First-principles data

Within DFT-r2SCAN, Mg segregated at the Σ5 (310)[001] symmetric tilt grain boundary in fcc Rh (solute swapped for a Rh atom 2.9 Å from the plane of the boundary, one per 0.91 nm² of boundary area) (remark: this method missed its lab check) is found to have a segregation energy from a substitutional site in bulk Rh (negative if bound) of -0.02 eV.